AsClI2Zn3 (Pm) / PET-OMAD-S+D3(BJ) (machine-learned potential) / Hill-averaged shear modulus G_H: 13.66 GPa / Hill Young's modulus E_H: 36.12 GPa / ν_H: 0.322 / v_L (polycrystal): 3.231 km/s / polycrystalline transverse sound velocity: 1.657 km/s / Debye temperature derived from elastic moduli: 184.9 K